Simulation summary

monoclinic ZrO2 [P21/c], Ga on Zr's site next to Ta on Zr's site, charge -1, spin 1/2, about C1 symmetry, nucleus: Zr with 7 O at 2.04 to 2.28 Å, 3.42 Å from the atom with the most spin; DD-PBE0 on HSE06 geometries (remark: hardly checked against measurements for such a metal; the isotropic part is numerically unsure by about 3 MHz; the isotropic part lacks core polarization); isotropic ⁹¹Zr HFCC: -12.4 MHz